r2SCAN+rVV10 gives a C atom (bonded to 2 O and C) of intact adsorbed acetic acid on hydroxylated m-HfO2(-111) slab with 2.3 singly coordinated and 2.3 bridge-bonded OH groups per nm² of surface (adsorption density 0.76 nm⁻²) (remark: at best metastable, as a reacted form is lower) a shortest bond length C-O of 1.25 Å, a longest bond length C-O of 1.28 Å, a bond length C-C of 1.49 Å and a height above the adsorbate-free surface's top heavy atom of 1.3 Å.
r2SCAN+rVV10 gives a C atom (in CHO2; bonded to 2 O, and to 2 Ru of the surface) of reacted HCOOH (split into CHO2 (on Al and Ru) and H (on Ru)) on bare, unpassivated (110) RuAl (adsorption density 1.00 nm⁻²) (remark: other products may be lower) a shortest bond length C-O of 1.32 Å, a longest bond length C-O of 1.34 Å, a shortest bond length C-Ru (to the surface) of 2.00 Å, a longest bond length C-Ru (to the surface) of 2.29 Å and a height above the adsorbate-free surface's top heavy atom of 1.6 Å.
r2SCAN+rVV10 predicts that a C atom (bonded to 2 O and C) of intact adsorbed EtCOOH on clean Si-Co-Si trilayer-terminated CoSi2(111) (adsorption density 0.91 nm⁻²) (remark: at best metastable, as a reacted form is lower) has a shortest bond length C-O of 1.26 Å, a longest bond length C-O of 1.29 Å, a bond length C-C of 1.49 Å and a height above the adsorbate-free surface's top heavy atom of 2.7 Å.
r2SCAN+rVV10 gives a C atom (in C4H10AlO4; bonded to 2 O and 2 C) of the adsorbed product of the step O-AlMe(OiPr)* + O3 → O-AlMe(OCMe2-OOOH)* (earlier: AlMe2(OiPr) monomer binds at O-H and loses Me as CH4) on α-cristobalite SiO2(101) with 4.9 single silanols per nm² (coverage 0.61 per nm²) (remark: the product may have lower forms) a shortest bond length C-O of 1.40 Å, a longest bond length C-O of 1.44 Å, a bond length C-C of 1.52 Å and a height above the adsorbate-free surface's top heavy atom of 2.2 Å.
r2SCAN+rVV10 gives a C atom (bonded to 2 O and C) of intact adsorbed acetic acid on Ru(0001) (clean surface) (adsorption density 0.99 nm⁻²) a shortest bond length C-O of 1.24 Å, a longest bond length C-O of 1.31 Å, a bond length C-C of 1.49 Å and a height above the adsorbate-free surface's top heavy atom of 3.1 Å.
r2SCAN+rVV10 predicts that a C atom (bonded to 2 O and C) of intact adsorbed acetic acid on bare Ge(100), with buckled dimers (p(2×2)) (coverage 0.78 per nm²) has a shortest bond length C-O of 1.24 Å, a longest bond length C-O of 1.30 Å, a bond length C-C of 1.49 Å and a height above the adsorbate-free surface's top heavy atom of 2.3 Å.
r2SCAN+rVV10 gives a C atom (in C3H6O2; bonded to 2 O and C, and to Si of the surface) of reacted EtCOOH (inserted into a surface Si-Si bond) on Si(100)-(2×1) with every dimer capped by one OH and one H, the OH groups aligned on one side of the row (adsorption density 0.85 nm⁻²) (remark: other products may be lower) a shortest bond length C-O of 1.39 Å, a longest bond length C-O of 1.44 Å, a bond length C-C of 1.52 Å, a bond length C-Si (to the surface) of 1.98 Å and a height above the adsorbate-free surface's top heavy atom of 0.0 Å.
r2SCAN+rVV10 gives a C atom (in C5H9O2; bonded to 2 O and C) of reacted tBuCOOH (split into C5H9O2 (on Ti) and H (on Ti)) on bare, unpassivated (100) TiN (adsorption density 0.86 nm⁻²) (remark: other products may be lower) a shortest bond length C-O of 1.26 Å, a longest bond length C-O of 1.27 Å, a bond length C-C of 1.52 Å and a height above the adsorbate-free surface's top heavy atom of 2.6 Å.